Simulation summary

Compound	Symmetry	Functional	Result
Ag (100) (Fm-3m)/MgF2 (100) (P42/mnm) interface	-	r2SCAN+rVV10	smallest cross-interface atomic separation 2.55 angstrom; interface dipole barrier -0.0436 eV
Mg (10-10) (P63/mmc)/MgO (100) (Fm-3m) interface	-	r2SCAN+rVV10	smallest cross-interface atomic separation 2.20 angstrom; interface dipole barrier 1.61 eV
KGdThTe6	Amm2	r²SCAN	incompressibility 24 GPa
Fdd2 Ag2O3(010) on Pm-3m BaSnO3(110)	-	r2SCAN+rVV10	work of separation (WoS) 1.62 J/m2; smallest cross-interface atomic separation 1.98 angstrom; interface dipole barrier 0.360 eV